Calculated properties

trigonal Fe₈CoNi₃ [P3̄m1, #164] was studied in DFT (PBEsol), where its magnetic moment equals 1.81 μ_B/atom. rhombohedral Eu₂OSe [R3̄m, #166] was studied in r²SCAN+rVV10, where its magnetic moment equals 3.50 μ_B/atom. trigonal HfNbCrN₃ [P3m1, #156] was studied in AM05, where its magnetic moment equals 0.37 μ_B/atom. Within PBE0, orthorhombic K₂MnS₂ [Ibam, #72] (in the Rb₂MnS₂ lattice) is found to have a magnetic moment of 1.00 μ_B/atom. monoclinic HfCrAl [Pm, #6] was studied in DFT (PBE), where its magnetic moment equals 0.00 μ_B/atom. Within HSE06 hybrid DFT, cubic PrN [Fm3̄m, #225] is found to have a magnetic moment of 0.99 μ_B/atom. tetragonal GdOBr [P4/nmm, #129] (-3% biaxial strain parallel to (001), zero out-of-plane strain) was studied in PBE+D3(BJ), where its magnetic moment equals 2.33 μ_B/atom. rhombohedral Li₅CrNi₄O₁₀ [R3̄m, #166] was studied in PBE+U, where its magnetic moment equals 0.35 μ_B/atom. Within PW91, a freestanding sheet of VSe₂ (in the TaSe₂ lattice) is found to have a magnetic moment of 0.34 μ_B/atom. rhombohedral CrFe₃O₆ [R3, #146] ((0001) plane strained biaxially by +2%) was studied in DFT (PBEsol), where its magnetic moment equals 0.20 μ_B/atom. Within DFT (PBE), monoclinic PdCrO₂ [C2/m, #12] ([010] axis strained uniaxially by -3%) is found to have a magnetic moment of 0.00 μ_B/atom. FeGeSi [Fmmm] (-1.5% biaxial strain in the (001) plane) was studied in DFT (PBEsol), where its magnetic moment equals 0.00 μ_B/atom. Within r2SCAN meta-GGA, orthorhombic CsCoHfO₄ [Imm2, #44] is found to have a magnetic moment of 0.00 μ_B/atom. Tl2CoF5 [Cmcm] was studied in r2SCAN meta-GGA, where its magnetic moment equals 0.00 μ_B/atom. Within DFT (PBEsol), triclinic NiNb₂O₆ [P1̄, #2] is found to have a magnetic moment of 0.22 μ_B/atom. Within DFT-LDA, Sr2FePtO6 [P4/mmm] is found to have a magnetic moment of 0.42 μ_B/atom. rhombohedral ordered Ta₀.₂₅Nb₀.₇₅Co₂ [R3m, #160] was studied in DFT (PBE), where its magnetic moment equals 0.12 μ_B/atom. orthorhombic BaCoSO [Cmcm, #63] ((100) plane strained biaxially by +2%) was studied in PBEsol+U, where its magnetic moment equals 0.75 μ_B/atom. trigonal ScFeAl₂O₆ [P3̄m1, #164] was studied in rSCAN (remark: not the ground state), where its magnetic moment equals 0.50 μ_B/atom. Within optB88-vdW, orthorhombic TiVO₄ [Cmmm, #65] (uniaxial strain ∥ [001]: +4.5%, transverse dimensions constant) is found to have a magnetic moment of 0.17 μ_B/atom. monoclinic CdMnS₂ [Cm, #8] ([100] axis strained uniaxially by +0.8%) was studied in DFT (PBEsol), where its magnetic moment equals 1.25 μ_B/atom. trigonal HfVTiO₆ [P3m1, #156] was studied in DFT-LDA, where its magnetic moment equals 0.11 μ_B/atom. Within vdW-DF-cx, orthorhombic RuRhPtNi [Pmmm, #47] is found to have a magnetic moment of 0.13 μ_B/atom. orthorhombic Co₂Ti₂O₇ [Fdd2, #43] was studied in r2SCAN meta-GGA, where its magnetic moment equals 0.00 μ_B/atom. Within AM05, tetragonal MnFeO₂ [I4₁/amd, #141] is found to have a magnetic moment of 2.15 μ_B/atom. Within DFT (PBEsol), orthorhombic CoAgCu [Imm2, #44] (pressure: 3 GPa) is found to have a magnetic moment of 0.52 μ_B/atom. fcc Ni was studied in DFT (PBEsol) (remark: doubtful), where its magnetic moment equals 0.66 μ_B/atom. In experiments on it, the saturation moment per atom is 0.6 μB (bulk). Within r2SCAN meta-GGA, tetragonal Gd₂O₂Te [I4/mmm, #139] is found to have a magnetic moment of 2.80 μ_B/atom. monoclinic MnFePd₃Pt₃ [P2/m, #10] was studied in DFT-LDA, where its magnetic moment equals 1.05 μ_B/atom. WMo2ReS8 [P3m1] was studied in DFT-LDA, where its magnetic moment equals 0.00 μ_B/atom. L12-ordered Fe₃Pt was studied in revPBE, where its magnetic moment equals 2.17 μ_B/atom. Measurements on it find a saturation moment per atom of 2.2 μB (Cu3Au (L1_2) type, ordered, extrapolated to 0 K, magnetization). Hg2NiF6 [P42/mnm] was studied in r2SCAN meta-GGA, where its magnetic moment equals 0.22 μ_B/atom.